Computed values

compound & symmetry & case & theory & index of refraction n at a wavelength of 589 nm accounting for electron-hole attraction & lab value \\
\hline
In2Si2O7 & C2/m & -3% biaxial strain in the (010) plane & HSE06+BSE & 1.848 & - \\
Mg$_{6}$SnO$_{8}$ & Fm$\bar{3}$m, No. 225 & (001) plane strained biaxially by +1.5%, remaining dimensions unchanged & HSE06+BSE & 1.849 & - \\
Ga5AlB2N8 & P3m1 & at 12 GPa & HSE06+BSE & 2.299 & - \\
CdHfO$_{3}$ & R$\bar{3}$, No. 148 & - & HSE06+BSE & 2.185 & - \\
TlYbBr$_{3}$ & Pm$\bar{3}$m, No. 221 & fixed CsYbBr$_{3}$ cell & HSE06+BSE & 2.171 & - \\
BaCa$_{3}$O$_{4}$ & Cmmm, No. 65 & at p = 6 GPa & HSE06+BSE & 2.020 & - \\
Y$_{3}$ScO$_{6}$ & R$\bar{3}$, No. 148 & under uniaxial strain of +4.5% in the [0001] direction, other dimensions fixed & HSE06+BSE & 2.059 & - \\
wurtzite AlN & P63mc & - & HSE06+BSE & 2.210 & refractive index 2.2 \\
KNbO$_{3}$ & Pm$\bar{3}$m, No. 221 & at p = 8 GPa & HSE06+BSE & 2.565 & KNbO3 (Amm2) at ambient pressure: refractive index 2.23 \\
CaH$_{4}$O$_{2}$Br$_{2}$ & C2/m, No. 12 & - & HSE06+BSE & 1.773 & - \\
CaIrO3-type MgSiO$_{3}$ & - & under uniaxial strain of +2.4% in the [100] direction, other dimensions fixed & HSE06+BSE & 1.825 & unstrained MgSiO3 (enstatite (orthorhombic)): refractive index 1.65 (at 589 nm, single value) \\
SiN$_{2}$ & Pa$\bar{3}$, No. 205 & -2.4% isotropic strain within the (001) plane & HSE06+BSE & 2.281 & - \\